Calculated properties

compound, symmetry, method, result
CePmO2Te, I4mm, DFT (r2SCAN), μ_Ce (excl. Pm 4f moments) 0.91 μB
potassium cerium promethium sulfide K4Ce3PmS8, R-3m, r²SCAN+rVV10, μ_Ce (excl. Pm 4f moments) 0.99 μB
promethium gadolinium nitride PmGd2N3, P-3m1, DFT (r2SCAN), μ_Gd (excl. Pm 4f moments) 6.93 μB